Simulation summary

Ba₂Sr₂Bi₂O(001) surface in I4/mmm, No. 139; r2SCAN+rVV10; H₂O adsorption energy with the functional used in this calculation -0.74 eV